Simulation summary

Within r2SCAN+rVV10, C12H14CaN4O8 (space group #15) is found to have a ΔH_f of -0.40 eV atom⁻¹.

LaYC3 (space group I213) was studied in r2SCAN meta-GGA, where its number of electrons in occupied 2p states per C atom equals 3.0 and its E_F-referenced center of mass of the occupied C 2p partial DOS equals -4.71 eV.

PbCuF6 (space group P-1) was studied in r2SCAN+U, where its V/N equals 13.7 A^3/atom.

Fe3MoSc2 (space group #194) was studied in r2SCAN meta-GGA, where its absorptive part of the interband relative permittivity at 0.5 eV equals 85, its absorptive part of the interband relative permittivity at 0.75 eV equals 54, its absorptive part of the interband relative permittivity at 1 eV equals 41, its absorptive part of the interband relative permittivity at 1.25 eV equals 39, its absorptive part of the interband relative permittivity at 1.5 eV equals 31 and its absorptive part of the interband relative permittivity at 2 eV equals 20.

Within r2SCAN meta-GGA, Pt2Ca2Si3 (space group #63) is found to have a reflectance (λ = 450 nm) of 43 %, a reflectance (λ = 550 nm) of 43 %, a reflectance (λ = 633 nm) of 43 % and a reflectance (λ = 650 nm) of 43 %.

Within r2SCAN+U, TiCrLaBaO6 (space group #51) is found to have an avg. Bader vol. (Ba) of 20.0 Å³, an avg. Bader vol. (La) of 17.7 Å³, an avg. Bader vol. (Cr) of 7.2 Å³, an avg. Bader vol. (Ti) of 6.8 Å³ and an avg. Bader vol. (O) of 11.7 Å³.

GaSc (space group #123) was studied in r2SCAN meta-GGA, where its real relative permittivity (n² − k²) at 633 nm equals 4.4 and its imaginary relative permittivity (2nk) at 633 nm equals 16.

Within r2SCAN meta-GGA, ScCaH5 (space group #15) is found to have a V/N of 10.0 A^3/atom.

Within r2SCAN meta-GGA, Ga8Cu3Mo2 (space group #220) is found to have a D(E_F) of 0.27 per eV per atom.

Within r2SCAN+rVV10, ThRbSe2F (space group #11) is found to have a Pugh ratio (K/G) of 2.31, a longitudinal wave velocity of 2.78 km/s, a v_t of 1.45 km/s, an average sound speed v_avg of 1.63 km/s, a Debye temperature T_D of 155 K and a κ_ph,min of 0.32 W m⁻¹ K⁻¹.

AlY2SiC (space group #11) was studied in r2SCAN meta-GGA, where its real relative permittivity (n² − k²) at 633 nm equals 6.4 and its imaginary relative permittivity (2nk) at 633 nm equals 16.

Within r2SCAN meta-GGA, Au3AgCu2 (space group #123) is found to have a calculated fundamental gap including spin–orbit effects of 0.00 eV.

Within r2SCAN meta-GGA, Ti10GeBi6 (space group P-31m) is found to have a number of electrons in occupied 6s states per Bi atom of 1.6, an E_F-referenced center of mass of the occupied Bi 6s partial DOS of -12.14 eV, a number of electrons in occupied 6p states per Bi atom of 3.7 and an E_F-referenced center of mass of the occupied Bi 6p partial DOS of -3.97 eV.

Within r2SCAN meta-GGA, InNiCa (space group #12) is found to have a D(E_F) of 0.48 per eV per atom.

Within r2SCAN meta-GGA, Zn9Au4Ag2 (space group #164) is found to have a C_abs/V of a small sphere in water (400–700 nm) of 11 μm²/μm³ and a C_abs/V of a small sphere in water (700–1350 nm) of 2.8 μm²/μm³.

Rh4YB (space group #191) was studied in r2SCAN meta-GGA, where its D(E_F) equals 0.84 per eV per atom.

Within r2SCAN meta-GGA, PbPtRb (space group #12) is found to have a number of electrons in occupied 4p states per Rb atom of 6.0, an E_F-referenced center of mass of the occupied Rb 4p partial DOS of -12.22 eV, a number of electrons in occupied 5d states per Pt atom of 9.1, an E_F-referenced center of mass of the occupied Pt 5d partial DOS of -2.63 eV, a number of electrons in occupied 6s states per Pb atom of 1.7 and an E_F-referenced center of mass of the occupied Pb 6s partial DOS of -8.58 eV.

Within r2SCAN meta-GGA, Sc2O3 (space group R-3) is found to have an electric field gradient V_zz at O of -1.14 ×10²¹ V/m², an asymmetry parameter of the electric field gradient at O of 0.60, a magnitude of the O quadrupole coupling constant of 0.708 MHz and a highest zero-field quadrupole resonance frequency of the O nuclei of 0.200 MHz.

CoTeO3 (space group Pnma) was studied in r2SCAN+U, where its average spin moment per Co atom including induced moments equals 3 Bohr magnetons.

Within r2SCAN+SOC, Zr2Ra3S7 (space group #139) is found to have a spin splitting ΔE_VB of 0.00 meV, a coefficient α of the SOC-induced valence-band spin splitting of 0.00 eV Å, a SOC-induced conduction-band spin splitting of 0.00 meV and a spin-splitting strength α in the conduction band of 0.00 eV Å.

WNaCsF6 (space group #163) was studied in r2SCAN+U, where its absolute local spin moment on W including SOC equals 0.92 Bohr magnetons and its net spin moment μ_S from a spin-orbit calculation equals 1.92 μB per formula unit.

In2Pt2Pd (space group #15) was studied in r2SCAN meta-GGA, where its density of states at the Fermi level with spin-orbit coupling equals 0.34 per eV per atom.

Within r2SCAN meta-GGA, Y3CeN4 (space group #13) is found to have a ΔH_f of -1.88 eV atom⁻¹.

Within r2SCAN meta-GGA, Cu16Mg6Si7 (space group #225) (remark: metallic, and in good metals electrons carry most of the heat) is found to have an electronic thermal conductivity from the Wiedemann–Franz law at 300 K of 63 W m⁻¹ K⁻¹, a Pugh ratio (K/G) of 1.89, a longitudinal wave velocity of 6.00 km/s, a v_t of 3.34 km/s, an average sound speed v_avg of 3.72 km/s, a Debye temperature T_D of 466 K and a κ_ph,min of 1.3 W m⁻¹ K⁻¹.